| Compound | Symmetry | Case | experiment | Theory | Remark | Result |
|---|---|---|---|---|---|---|
| Mo7Ag | C2/m | - | - | WC | - | electronic DOS in a window of about ±0.4 eV centered on the Fermi energy 0.736 states/eV per atom |
| Hf2TaIr | P4/mmm | (110) surface, 6.9 Å film | - | HSE06 hybrid DFT | - | workfunction 4.43 eV |
| LaZr2CrN4 | P21/m | - | - | vdW-DF-cx | - | electronic DOS in a window of about ±0.4 eV centered on the Fermi energy 0.472 states/eV per atom |
| hexagonal WO3 | #191 | substitutional manganese on the tungsten site, 1 out of 6 | - | r²SCAN+rVV10 | doubtful | ΔE_sub 6.03 eV |
| Hf4Zr3N8 | C2/m | W substituting for Zr (site 2 of 2), 1 in 6 | - | N12 | - | electronic DOS in a window of about ±0.4 eV centered on the Fermi energy 0.250 states/eV per atom |
| MoTe2 | #186 | two-dimensional structure, 2L | MoTe2 (P63/mmc): ionisation energy 4.9 eV ((0001) face, photoemission) | HISS | - | ionization potential (IP) 5.33 eV |
| D019 WIr3 | #194 | - | - | DFT (PBEsol) | - | electronic DOS in a window of about ±0.4 eV centered on the Fermi energy 0.555 states/eV per atom |
| Sr3MoO6 | R-3 | La substituting for Sr, 1 in 12 | - | r2SCAN meta-GGA | - | ΔE_sub -1.07 eV |
| K3NaP2O6F2 | #164 | neutral vacancy on the potassium sublattice (6-fold site), supercell size: 28 atoms | - | r²SCANh | doubtful: the run may have ended in a false, metastable or unconverged electronic or spin state | calculated widest DOS gap near the Fermi level E_F 5.880 eV |
| ZnMoO4 | #15 | two-dimensional structure, 2L | - | r²SCAN+rVV10 | - | average nearest-neighbor distance ⟨d_NN⟩ 1.829 Å; thickness excluding van der Waals radii 10.61 Å; average spacing between neighboring layers 6.168 Å |
| Ba2CdH6 | #139 | neutral barium-on-cadmium antisite defect, supercell size: 36 atoms | - | GW (G0W0@HSE06) | - | calculated widest DOS gap near the Fermi level E_F 2.688 eV; calculated energy separation between the highest filled and lowest empty states 2.688 eV |
| Sc2InF7 | #65 | neutral vacancy on the fluorine sublattice (site 2 of 3), vs. pure elements, 30 atoms/cell | - | DFT (PBEsol) | - | defect formation energy 6.35 eV |